oxygen interstitial (O_i) in amorphous In-Zn oxide with In:Zn = 1:2 (site hosting a peroxo group at defect charge 0, one O bound to two In (2.23, 2.32 Å) and the other to three In (2.19, 2.29, 2.41 Å)) was studied in HSE06 (relaxed in HSE06) (remark: a learned potential made the glass; not checked against measurements, and a related check on crystals missed; one site in one model), where its (0/-) CTL below the CBM equals 0.41 eV, its (-/2-) CTL below the CBM equals 1.07 eV, its (0/2-) CTL above the VBM equals 1.53 eV, its (0/-) CTL above the VBM equals 1.86 eV and its (-/2-) CTL above the VBM equals 1.20 eV. Within HSE06 (relaxed in HSE06), interstitial O in amorphous In-Ga-Zn oxide (In:Ga:Zn = 2:1:1) (at a site where it rests at charge 0 as a peroxide ion, with O bonded to In at 2.12 Å, In at 2.22 Å, and O bonded to Zn at 2.01 Å, In at 2.16 Å) (remark: a learned potential made the glass; not checked against measurements, and a related check on crystals missed; the RPA puts such levels lower in energy; one site in one model) is found to have a (0/2-) CTL below the CBM of 0.39 eV. Within HSE06, an interstitially incorporated O2 molecule in amorphous indium-gallium oxide (In:Ga molar ratio of 1:1) (site bordering a void, geometry at charge 0: spin-triplet O2, both O atoms without metal bonds) (remark: a learned potential made the glass; not checked against measurements, and a related check on crystals missed; one site in one model; includes a lasting rearrangement of the glass) is found to have a (0/2-) CTL below the CBM of 0.66 eV and a (-/2-) CTL below the CBM of 1.05 eV. Within HSE06, interstitial O in amorphous In-Ga-Zn-O with an In:Ga:Zn atomic ratio of 1:2:1 (at a site where it rests at charge 0 as a peroxide ion, with O bonded to Ga at 1.93 Å, Zn at 2.11 Å, and O bonded to Ga at 1.93 Å, In at 2.23 Å) (remark: a learned potential made the glass; not checked against measurements, and a related check on crystals missed; the RPA puts such levels lower in energy; one site in one model) is found to have a (0/2-) CTL below the CBM of 1.14 eV. N on O's site in amorphous In-Zn oxide (In:Zn = 1:5) (at an O site originally bonded to Zn at 1.95 Å, Zn at 1.96 Å, Zn at 1.96 Å, Zn at 2.01 Å) was studied in r²SCAN (remark: a learned potential made the glass; not checked against measurements, and a related check on crystals missed; the RPA puts such levels lower in energy; one site in one model), where its (+/-) CTL below the CBM equals 0.43 eV. vacancy–impurity complex C_B–V_N in 2D h-BN (free-standing monolayer) was studied in rev-vdW-DF2 (remark: the conduction band edge is a weakly bound state; such values missed their lab check), where its (2+/+) CTL below the CBM equals 5.61 eV, its (+/0) CTL below the CBM equals 3.47 eV and its (0/-) CTL below the CBM equals 0.09 eV. Within HISS, (O2)_i in amorphous In–Ga–Zn–O (In:Ga:Zn = 2:1:2) (located by a void, where at net charge 0 it sits as triplet molecular O2, one end forming a 2.45 Å Zn–O bond and the other O free of metal bonds) (remark: a learned potential made the glass; not checked against measurements, and a related check on crystals missed; one site in one model; includes a lasting rearrangement of the glass) is found to have a (0/2-) CTL below the CBM of 0.90 eV and a (0/-) CTL below the CBM of 1.16 eV. H interstitial in amorphous InGaZnO4 (cooling rate 270 K/ps) (site-averaged value) was studied in HSE06 (remark: a learned potential made the glass; not checked against measurements; the RPA puts such levels lower in energy), where its depth of the (+1/-1) level below the conduction band edge with only the hydride included in charge state -1 equals -0.79 eV.